{"compound": "monoclinic Ni4ZnO7", "space_group": "No. 15", "method": "PBE+U", "total magnetic moment per atom [μ_B/atom]": 0.00}
{"compound": "rhombohedral Sc2SeTe2", "space_group": "No. 160", "method": "PBE+D3(BJ)", "mass per unit volume [g cm⁻³]": 5.230, "avg. NN distance rNN [angstrom]": 2.773, "cell parameter a [angstrom]": 3.999, "c-axis length [angstrom]": 29.16, "average distance from the Sc site to its 6 nearest neighbors [angstrom]": 2.861}